Computed values

[SevenNet-l3i5 (machine-learned potential)] orthorhombic Mg2PtO4 (Cmmm): enthalpy of formation = -1.8 eV atom⁻¹
[MS-B86bl] hexagonal SrCu2Al3 (P6/mmm): enthalpy of formation = -0.3 eV atom⁻¹
[LDA] trigonal Pd3MgIn2 (P-3m1): enthalpy of formation = -0.7 eV atom⁻¹
[GGA-PBEsol] tetragonal In8NP7 (P-4m2): enthalpy of formation = -0.1 eV atom⁻¹
[RPA@r2SCAN] orthorhombic AlWO4 (Cmmm): enthalpy of formation = -2.6 eV atom⁻¹
[r²SCAN] hexagonal YAlGe (P-62m): enthalpy of formation = -0.6 eV atom⁻¹
[r2SCAN+rVV10] tetragonal RuCuAl (I4mm): enthalpy of formation = -0.2 eV atom⁻¹
[r²SCAN] cubic NbPt3 (Pm-3m): enthalpy of formation = -0.6 eV atom⁻¹
[SevenNet-0 (machine-learned potential)] Ca2Y4SO7 (R3m): enthalpy of formation = -3.2 eV atom⁻¹
[HSE] Cu3Ni4Ge2 (P-3m1): enthalpy of formation = -0.2 eV atom⁻¹
[HSE] monoclinic Ga3AlN3As (Pm): enthalpy of formation = -0.4 eV atom⁻¹
[HSE] Rb3P (P6/mmm) (remark: doubtful: it includes the strain energy of another functional's geometry): enthalpy of formation = -0.1 eV atom⁻¹
[r²SCAN] rhombohedral ScTaN2 (R3m): enthalpy of formation = -1.8 eV atom⁻¹
[RPA@PBEsol] tetragonal IrSi2 (I4/mcm) (remark: doubtful: it includes the strain energy of another functional's geometry): enthalpy of formation = -0.3 eV atom⁻¹
[GGA-PBEsol] monoclinic SrNa2SiSSe3 (Cm): enthalpy of formation = -1.2 eV atom⁻¹
[r²SCAN] ZrNiCuZn (F-43m): enthalpy of formation = -0.3 eV atom⁻¹